Calculated properties

When a P-on-O substitution (PO) in cubic spinel CuRh2O4 (substituted fraction x = 1/16) is calculated with SevenNet-0 (machine-learned potential), the substitutional energy is 2.42 eV.
We ran GGA-PBEsol on a neutral vacancy on the Cl sublattice (VCl) in a sheet of CoFCl (supercell of 36 atoms) and found that its electron affinity (EA) is 5.39 eV.
We ran r2SCAN+D3(BJ) on a neutral vacancy on the Sn sublattice (VSn) (site 6 of 6) in ordered Cd0.5Zn0.5Sn3O4 [Pm] (supercell of 32 atoms) and found that its average outward breathing displacement of the defect's nearest neighbours is 0.218 angstrom and its maximum atomic displacement in the host lattice is 0.961 angstrom.
We ran vdW-DF-cx on a neutral vacancy on the Bi sublattice (VBi) (site 1 of 3) in La2RhAgBi4 [P-4m2] (supercell of 32 atoms) and found that its DOS within ~0.4 eV of EF is 0.645 states/eV per atom.
We ran r2SCAN+SOC on Y4IrTe3 [Cmmm] and found that its DOS within ~0.4 eV of EF is 0.572 states/eV per atom.
We ran vdW-DF3-opt2 on the (110) surface plane of MgScIrNi [F-43m] (thickness t = 4.4 Å) and found that its WF is 3.78 eV.
When AlGeP [P3m1] is calculated with PBEsol+SOC, the computed band gap Eg is 0.52 eV.
When a Si-on-Al substitution (SiAl) in HfRhPtAl [I-4m2] (substituted fraction x = 1/8) is calculated with HSE06 hybrid DFT, the DOS within ~0.4 eV of EF is 0.282 states/eV per atom.